Computed values

Crystal; Space group; Method; Electron density-of-states effective mass [m_e]; Nc at 300 K [per cm³]; CB1–CB2 separation [eV]; mh [m_e]; Density-of-states mass md* for holes [m_e]; Effective density of states in the valence band at 300 K [per cm³]
SrSiAs2; I-42d, tetragonal; r2SCAN+rVV10; 1.0; 2.7e+19; 0.51; 0.33; 0.35; 5.3e+18
Rb3PmSm2S6; C2/m, monoclinic; r2SCAN+rVV10; 1.4; 3.9e+19; 0.38; 0.90; 1.8; 6e+19
BiNbO4; P-1, triclinic; r²SCAN; 1.7; 5.7e+19; 0.03; 1.7; 3.1; 1.4e+20
TlNdSe2; R-3m, rhombohedral; r2SCAN+rVV10; 2.4; 9.4e+19; 0.55; 0.29; 0.29; 3.9e+18